crystal & symmetry & system & method & remark & ²⁹Si a_iso [MHz] & ²⁹Si anisotropic hyperfine parameter b (with A∥ = a + 2b) [MHz] \\
\hline
3C-SiC & F-43m & B on C's site next to B on Si's site, 3C polytype, charge +1, spin 1/2, about Cs symmetry, nucleus: Si with 3 C at 1.85 to 1.88 Å and 1 B at 1.99 Å, 1.99 Å from the atom with the most spin, mean of 2 alike & DD-PBE0 on HSE06 geometries & probably depends on the cell's size; the isotropic part lacks core polarization & 7.70 & -11.2 \\
Si & - & W on a lattice site, charge -1, spin 1/2, about D2d symmetry, nucleus: Si with 4 Si at 2.36 Å, 6.66 Å from the atom with the most spin, mean of 8 alike & DD-PBE0 on HSE06 geometries & the isotropic part lacks core polarization & 1.71 & 0.04 \\